DFT results

hybrid DFT (HSE06) predicts that a neutral Si vacancy (VSi) in a sheet of silicon ditelluride (SiTe2) (24 atoms/cell) has a thickness excluding van der Waals radii of 4.291 Å, an average outward breathing displacement of the defect's nearest neighbours of -0.289 Å and a largest atomic shift in the host crystal of 1.165 Å.

DFT (r2SCAN) gives a thin film exposing the (11-20) face of YHfP2 (with a thickness of about 8 Å, orientation given in the ordered crystal's own axes) a density of states within about 0.2 eV of the Fermi energy of 0.391 states/eV per atom.

DFT (r2SCAN) gives PtPd2Ge4 in R-3m a volume per atom of 17.5 Å³ per atom.

hybrid DFT (HSE06) gives Ca2PtGe3 in P6/mmm a density of states within about 0.4 eV of the Fermi energy of 0.201 states/eV per atom.

hybrid DFT (HSE06) predicts that Cl incorporated on the O sublattice (ClO) (site 2 of 3) in BaSrPtO3 in C2/m (1 in every 18 substituted) has a substitutional energy of 2.14 eV.

hybrid DFT (HSE06) predicts that ScZr2Zn3 in P4/mmm has a volume per atom of 18.6 Å³ per atom.

r2SCAN+rVV10 predicts that Zn incorporated on the Al sublattice (ZnAl) (site 2 of 3) in ScGa3Al3N7 in Cm (1 in every 9 substituted) has a net spin magnetization integrated over the cell of 1 μ_B and a highest spin moment of any atom of 0.293 μ_B.

DFT (PBEsol) gives Ge2Si13As in P1 (mid pair) (remark: doubtful) an energy change ΔE on forming the pair from isolated defects of -0.004 eV.

OFR2 predicts that Sn incorporated on the Al sublattice (SnAl) (next to 11 Al and 1 Ni) in NiAl8 in I4/mmm (1 in every 24 substituted) has a density of states within about 0.4 eV of the Fermi energy of 0.395 states/eV per atom.

DFT (PBEsol) gives BiSF(11-20) in P6_3mc (8.1 Å thick) a calculated direct gap Eg,dir of 1.858 eV.

DFT (r2SCAN) gives Mo3Co2NiSi3 in P3m1 a lattice parameter a of 3.794 Å, a c of 10.20 Å, a density of 7.164 g/cm3, an average nearest-neighbor distance ⟨dNN⟩ of 2.341 Å and a minimum atomic pair distance r_min of 2.258 Å.

HSEsol gives SrCu2AsSb in P4/nmm a calculated bandgap energy of 0.00 eV.

DFT (LDA) gives SrCaAg in C2/m a density of states within about 0.2 eV of the Fermi energy of 0.666 states/eV per atom.

DFT (r2SCAN) gives Pb incorporated on the Sb sublattice (PbSb) in Zr6PtSb2 in P31m (1 in every 12 substituted) a substitutional energy of 1.32 eV.

hybrid DFT (HSE06) predicts that the (010) surface of InGa2N2As in Imm2 (3.6 Å film) has an E_surf of 0.48 J m⁻².

PET-OMat-S (machine-learned potential) gives Zn substituting for Pd in Ca4PdAg in P4/mcc (1 in 4) a substitutional energy of 0.98 eV.

DFT (r2SCAN) predicts that Au2Al in Fm-3m has a lattice parameter a of 6.041 Å, a density of 12.68 g/cm3, an average nearest-neighbor distance ⟨dNN⟩ of 2.616 Å and a minimum atomic pair distance r_min of 2.616 Å.

DFT (PBEsol) predicts that Pt5Pd(110) in P4/mmm (3.9 Å thick) (remark: doubtful) has a density of states within about 0.2 eV of the Fermi energy of 1.742 states/eV per atom.

hybrid DFT (HSE06) predicts that Hf6N5 in C2/m has a calculated bandgap energy of 0.00 eV.

r2SCAN+rVV10+SOC gives Fe incorporated on the Pt sublattice (FePt) in 1T-platinum disulfide (1 in every 9 substituted) (remark: doubtful: the moment doesn't fit the electron count, so bands are partly filled on this k-mesh) a net spin magnetization integrated over the cell of 1.465 μ_B, a highest spin moment of any atom of 1.464 μ_B and a largest orbital moment magnitude on any atom of 0.062 μ_B.

DFT (r2SCAN) predicts that Cd substituting for In in SrPtIn in P31m (1 in 9) has a density of states within about 0.4 eV of the Fermi energy of 0.468 states/eV per atom.

hybrid DFT (HSE06) predicts that the (101) face of iron indium sulfide (FeIn2S4) in I-42m (4.9 Å thick) has an ionisation energy of 6.33 eV.

DFT (PBEsol) gives the (100) surface of BeCN2 in I-4m2 (8.9 Å film) an EA of 2.27 eV.

hybrid DFT (HSE06) gives a neutral Ag antisite on the Y site (AgY) in SrYAgSTe2 in Cmcm (36 atoms/cell) a calculated widest band gap in the vicinity of the Fermi level of 1.352 eV and a calculated energy of the lowest unoccupied state relative to the highest occupied state of 0.000 eV.